DFT results

CaB₂SiO₆ in R3̄, #148 | LDA | harmonic mean of the directional hole effective masses: 2.534 m_0
Fr2LuAgBr6 in Fm-3m | PBEsol | harmonic mean of the directional hole effective masses: 0.616 m_0 | GH: 9.90 GPa | VRH-averaged elastic modulus E: 26.47 GPa | elastic stiffness constant C11: 41.50 GPa | elastic stiffness constant C12: 19.86 GPa